Calculated properties

RPBE//r2SCAN+rVV10 predicts that the reaction N2H4(g) → N2H3* + H* (dissociative adsorption; N2H3 goes to the Ga atom and H to the N atom) at two bonded surface atoms (bare Ga and bare N) on adsorbate-free GaN(101̄0) (1.32 nm² surface cell) (remark: not checked against measurements) has an adsorption energy before reaction (negative if bound) of -1.23 eV and a reaction energy (from the separated reactants to the product) of -2.16 eV.
RPBE//r2SCAN+rVV10 predicts that the reaction PH3(g) → PH2* + H* (dissociative adsorption) at two neighbouring rebonded atoms at a step's foot (bare Si and bare Si) on otherwise H-covered Si(001)-2×1 with rebonded SB steps (4.73 nm² cell) (remark: not checked against measurements) has an adsorption energy before reaction (negative if bound) of -0.63 eV and a reaction energy (from the separated reactants to the product) of -2.18 eV.